Calculated properties

Crystal; Case; Functional; Remark; Result
a-Al2O3 with a surface OH coverage of 7.2 per nm²; GeCl4 adsorbed, simulation cell cross-section 1.11 nm²; r2SCAN+rVV10; "includes a surface proton's move; one patch of a glass that a learned potential made; the slab has a lower form"; "closest approach of the molecule's Ge to any surface O atom 2.00 Å; closest approach of the molecule's Cl to any surface H atom 2.44 Å; relative lengthening of the molecule's most elongated Ge-Cl bond upon adsorption 5 %; total Bader charge of the adsorbed molecule -0.14 e"
a-Si2N2O with NH2, OH and NH surface densities of 1.7, 3.4 and 3.4 nm⁻²; GeH4 adsorbed, simulation cell cross-section 1.18 nm²; r2SCAN+rVV10; "one patch of a glass that a learned potential made; the slab has a lower form"; "closest approach of the molecule's Ge to any surface O atom 3.44 Å; total Bader charge of the adsorbed molecule 0.02 e"